Computed values

| Crystal | Symmetry | Method | G [GPa] | Tensile modulus [GPa] |
|---|---|---|---|---|
| ordered GeSe0.75S0.25 | P-1 | r2SCAN+rVV10 | 21 | 51 |